amorphous form of InGaZnO4, O atom (bonded to 1 In and 3 Zn; 3.41 Å from the defect) at an O vacancy holding two H (charge +2; as one H on metal and a hydroxyl; the missing O was bonded to 2 In, 1 Ga and 1 Zn; nearest metals In at 2.0 Å, Zn at 2.1 Å, Ga at 2.3 Å, In at 2.8 Å and Zn at 3.2 Å)
functional: DFT (r2SCAN)
remark: such values missed their lab check; a learned potential made the glass
quadrupole coupling C_Q of ¹⁷O: 3.72 MHz
field-gradient asymmetry η: 0.69